Simulation summary

DFT (PBE) predicts that SiO2 (P6222) has an energy relative to the P213 phase of 7.51 meV atom⁻¹. DFT-LDA gives nickel monosilicide (Pmmn) (remark: doubtful: it includes the strain energy of another functional's geometry) an energy relative to the P213 phase of -42.97 meV atom⁻¹.